Computed values

rubidium chlorate (RbClO3) in R3m, No. 160 was studied in r2SCAN meta-GGA, where its total-energy difference E(nonpolar reference) − E(polar) equals 1108 meV atom⁻¹. Holes in the valence band of cadmium hexacyanoruthenate(II) (Cd2Ru(CN)6) in P-31m, No. 162 was studied in r2SCAN+SOC, where its maximum power factor per unit relaxation time (PF/τ) at 300 K equals 8.9 ×10¹⁰ W/(m K² s), its maximum power factor per unit relaxation time (PF/τ) at 600 K equals 17 ×10¹⁰ W/(m K² s) and its maximum power factor per unit relaxation time (PF/τ) at 900 K equals 19 ×10¹⁰ W/(m K² s). Within r2SCAN meta-GGA, BaMg3TiN4 in Cm, No. 8 (remark: signs depend on the cell's orientation) is found to have a r21 of 1.35 pm/V, a r51 of 1.11 pm/V, a r13 of 0.86 pm/V and a r11 of 0.38 pm/V. Within r2SCAN+rVV10, Sr3In2As4 in Pnnm, No. 58 is found to have a √⟨u²⟩ per Cartesian component for Sr at 0 K of 0.045 Å, a √⟨u²⟩ per Cartesian component for In at 0 K of 0.040 Å and a √⟨u²⟩ per Cartesian component for As at 0 K of 0.043 Å.